DFT results

Task: estimate the DD-PBE0 on HSE06 geometries result for an interstitial H atom neighboring a Cl-for-C substitution in 4H-silicon carbide (space group P6_3mc, hexagonal) (4H polytype, charge +1, spin 1/2, on the quasi-cubic site of C, about C1 symmetry, nucleus: Si with 4 C at 1.89 to 1.90 Å and 1 Si at 2.61 Å, 2.61 Å from the atom with the most spin) (remark: the isotropic part lacks core polarization).
Answer: Si-29 contact hyperfine constant -28.1 MHz and axial spin-dipolar term b of the ²⁹Si A-tensor (A∥ = a_iso + 2b) -2.21 MHz

Task: estimate the RPBE result for •Si≡(Ge,O,Si) dangling bond near the interface of the HfO2/SiO2/Si0.75Ge0.25(001) stack with the Si0.75Ge0.25 strained to Si (0.6 Å into the Si0.75Ge0.25 from interface 1, the upper (001) face of Si0.75Ge0.25 against SiO2, total charge 0, reaction: Si• + H2S → Si-SH + H) (remark: one path at one site in one model; the released atom ends up bonded, not free; not checked against measurements).
Answer: reaction energy (negative = exothermic) -0.11 eV

Task: estimate the r²SCAN+rVV10 result for the reaction I(g) → I(surface) on I-covered Al(110) at a coverage of 8.9 I atoms/nm², starting from the clean surface (0.90 nm^2 surface supercell) (remark: this method missed its lab check; a rebuilt layer, which a real surface needn't reach).
Answer: average ΔE of reaction over the coverage range from zero to the present coverage -2.58 eV

Q: What does PBE0-D4//rev-vdW-DF2 give for solid Nb(C8H9S)5 (C8H9S has SMILES Cc1cccc(C)c1[S-]) (molecular crystal, space group P-1, 2 formula units per primitive cell) (remark: the same calculation in rev-vdW-DF2 missed its lab check on differences between like compounds)?
A: The ΔE_sub (static, no vibrations) is 203.1 kJ mol⁻¹, the heat of sublimation at 298 K (approximated as static energy − 2RT) is 198.1 kJ mol⁻¹ and the DFT-D4 dispersion term in the electronic sublimation energy is 248.0 kJ mol⁻¹.

Q: What does harmonic transition-state theory on RPBE//rev-vdW-DF2 give for splitting of chemisorbed SiBr2 into adsorbed SiBr and a bromine adatom on Si-terminated MoSi2(112) with the tetragonal structure (remark: the surface itself rearranges)?
A: The log10 of the reverse rate constant in s⁻¹ at 300 °C, per site at unit coverages is 6.7.

Task: estimate the rev-vdW-DF2 result for CH2CN on Si-terminated CoSi2(111).
Answer: total net Bader charge summed over the adsorbate atoms -1.28 e, work-function difference between the surface with and without the adsorbate, one adsorbate per 1.12 nm² -0.47 eV and highest harmonic wavenumber of the adsorbate 3071 1/cm

Q: What does PBEsol give for the asymmetric Σ11 CSL [1-10] tilt boundary joining the (77-1) and (-5-57) planes of two fcc iridium grains (remark: not checked against measurements)?
A: The work of separation, W_sep is 4.58 J/m².

Q: What does HSE06 ΔSCF on r²SCAN geometries give for an O atom (neighbours Zn at 1.90 Å (which has 4 O), In at 2.08 Å (4 O), In at 2.18 Å (5 O); 2.62 Å from the defect) at interstitial H (charge -1; as H on metal; nearest metals In at 1.9 Å, In at 2.1 Å, Ga at 3.1 Å, Ga at 3.1 Å and Zn at 3.4 Å) in InGaZnO4 in a low-density amorphous state at 5.24 g/cm³ (remark: not checked against measurements; a learned potential made the glass; usually not the lowest form at this charge; without the cell's charged background, about 0.2 eV higher per unit of positive charge)?
A: The core-electron binding energy shift ΔCEBE of O 1s from the O mean in the defect-free film is -1.09 eV.